Formula & Space group & System & Method & Remark & Isotropic ⁷³Ge hyperfine coupling a [MHz] & Axial ⁷³Ge hyperfine coupling b (A∥ = a + 2b) [MHz] \\
\hline
germanium-I & - & point defect Hg_Ge, at the measured lattice, charge -1, spin 1/2, about Cs symmetry, nucleus: Ge with 4 Ge at 2.45 Å, 3.94 Å from the atom with the most spin, mean of 2 alike & PBEsol on HSE06 geometries & probably depends on the cell's size; sensitive to the k-mesh; the isotropic part lacks core polarization & -4.71 & -1.72 \\
rutile GeO2 & P42/mnm & As on Ge's site, charge 0, spin 1/2, about D2h symmetry, nucleus: Ge with 6 O at 1.87 to 1.92 Å, 2.9 Å from the atom with the most spin, mean of 2 alike & r2SCAN on HSE06 geometries & this charge is never the stable one; the isotropic part lacks core polarization & -25.8 & 0.03 \\